{"formula": "antipolar o-ZrO2 (Pbca) with 12.5% Gd cation substitution compensated by 3.12% vacancies on the O sublattice", "case": "in-plane lattice fixed to the polar phase's (111) plane at +2% biaxial strain, most stable orientation of this phase, one Zr28Gd4O62 special quasirandom structure", "xc": "r2SCAN+rVV10", "mean Bader charge on Gd atoms [e]": 2.21, "mean Bader charge on Zr atoms [e]": 2.68, "mean Bader charge on O atoms [e]": -1.35}